Computed values

Q: What does RPBE//rev-vdW-DF2 give for the reaction 5 Ta(CH3)3Cl2(g) + 32 SiHCl3(g) → Ta5Si3(s) + 15 SiCl3CH3(g) + 14 SiCl4(g) + 27/2 H2(g) + 5 HCl(g) (remark: this method missed its lab check, putting depositions too far uphill)?
A: The ZPE-uncorrected reaction energy (electronic energies only) is -9.56 eV, the reaction free energy at 200 °C with each gas at 1 bar is -12.84 eV, the reaction free energy at 300 °C with each gas at 1 bar is -13.47 eV and the reaction free energy at 400 °C with each gas at 1 bar is -14.10 eV.

Q: What does optB88-vdW//rev-vdW-DF2 give for cyclo-CH₂CH₂CH₂CH₂CH₂CH₂ adsorbed on Mo(111) (remark: the same calculation in rev-vdW-DF2 missed its lab check on binding energies)?
A: The harmonic-oscillator adsorption free energy at 10 Pa, 200 °C is 0.40 eV, the harmonic-oscillator adsorption free energy at 10 Pa, 300 °C is 0.62 eV and the harmonic-oscillator adsorption free energy at 10 Pa, 400 °C is 0.84 eV.

Q: What does r²SCAN+rVV10 on rescaled rev-vdW-DF2 geometries give for S-doped Al(111) (one substitutional dopant, site 4.7 Å below the surface) (remark: the same calculation in rev-vdW-DF2 missed its lab check on pure metals)?
A: The formation energy of substitutional S on the Al site relative to H₂S(g) − H₂(g) and Al(s) is 0.72 eV.

Q: What does transition-state theory on rev-vdW-DF2//r²SCAN+rVV10 give for bis(tert-butylimido)bis(dimethylamido)molybdenum adsorbed on a full inhibitor layer of acetic acid (bound by AcOH → C2H3O2* + ½ H2; 5.6 per nm²) on pristine TiN(100) (1.78 nm² cell, gas at 10 Pa) (remark: not checked against measurements; its electronic state is in doubt; with estimated vibrations)?
A: The log10 θ_mol,eq (fractional, non-reactive) at 250 °C is -12.1.